Computed values

With DFT (r2SCAN), we obtain for orthorhombic Li2Cu2O3 (#71) a calculated band-gap energy of 1.22 eV. With r2SCAN+U, we obtain for trigonal Ni2MoO6 (#147) a density ρ of 4.38 g/cm3 and an energy relative to competing phases of 58 meV per atom. Calculations on the (113) surface of tetragonal VRu3Si2 (#129) with DFT (r2SCAN) yield a work function of 4.72 eV. With DFT (r2SCAN), we obtain for the (10-17) surface of rhombohedral Nb15Al3Sn2 (#148) a surface energy σ of 2.22 J m⁻². Calculations on La2Ru3Ge (R-3m) with DFT (PBEsol) yield a density ρ of 9.89 g/cm3, an energy relative to competing phases of 48 meV per atom and an electronic density of states at the Fermi level N(EF) of 0.95 per eV per atom. Calculations on monoclinic Cu2SnPS4F (#4) with r2SCAN+rVV10 yield an atomic volume of 18.6 A^3/atom. With r2SCAN+rVV10, we obtain for rhombohedral Co2Al2S5 (#160) an atomic volume of 17.5 A^3/atom. With DFT (r2SCAN), we obtain for triclinic AuGe2BO6 (#1) a net magnetization of 0.00 Bohr magnetons per atom.